Computed values

KNiI4 (I41/a) by r2SCAN+rVV10 => enthalpy of formation -0.58 eV/atom
trigonal Be2CaAsP (P-3m1) by r²SCAN => enthalpy of formation -0.80 eV/atom